Calculated properties

[r2SCAN meta-GGA] Ba6SnO8 (space group Fm-3m): modulus of rigidity (Hill average) = 38.27 GPa, Hill-averaged Young's modulus = 98.88 GPa, C12 = 50.96 GPa, C44 = 35.75 GPa, Poisson's ratio from the Hill-averaged bulk and shear moduli = 0.292